First-principles data

## (111) face of bare nickel, ordered monolayer of the carboxylic acid C13H26O2 (R-COOH → RCOO* + ½ H2, R = dodecyl), 5.5 molecules per nm², 2 per cell
r2SCAN+rVV10 on rev-vdW-DF2 geometries results
remark: not checked against measurements; uncertain by about 0.2 μB
change in the ferromagnetic slab's spin magnetic moment on monolayer formation: 0.0 μB per molecule